Computed values

| Compound | Symmetry | Case | Functional | Calculated band gap [eV] | measured |
|---|---|---|---|---|---|
| Ni2ZrSi2 | I4/mmm | (100) face, slab thickness = 9.3 Å | HSE06 | 0.00 | - |
| TaSn3Te6Se2 | Pm | - | rev-vdW-DF2 | 0.00 | - |
| corundum-type indium sesquioxide | R-3c | (11-20) face, slab thickness = 8.3 Å | r²SCAN+rVV10 | 1.13 | bulk In2O3 (corundum type, R-3c): band gap = 3.0 eV (approximate) |
| InCoLa2 | Cmcm | - | PBEsol | 0.00 | - |